Calculated properties

Compound, System, Method, Remark, "EB(Si 2p3/2) − EB(Si 2p3/2 of gaseous SiHCl3, site bonded to H and 3 Cl) [eV]"
α-cristobalite SiO2(101) surface with 4.9 single silanol groups per nm², "Si atom (in ClH2OSi; bonded to H, O and Cl, and to O of the surface) of the adsorbed product of the step O-SiHCl2* + H2O → O-SiHCl(OH)* + HCl (earlier: SiHCl3 binds at O-H and loses Cl as HCl), θ = 0.61 nm⁻²", HSE06 ΔSCF on r2SCAN+rVV10 geometries, not checked against measurements; the product may have lower forms, -1.06